We ran SOGGA on a neutral V<sub>Mg</sub> center (site 2 of 2) in ordered Mg<sub>0.5</sub>Zn<sub>0.5</sub>Se (Cm) (under +0.8% of biaxial strain in the (10-10) plane ({211} on the underlying cubic axes), 32-atom cell, from the pure elements) and found that its formation energy E<sub>f</sub> is 4.70 eV.
We ran HSE06 hybrid DFT on a neutral O vacancy (site 6 of 7) in BaCrP2O7 (P-1) (44-atom cell, from the pure elements) and found that its formation energy E<sub>f</sub> is 4.77 eV.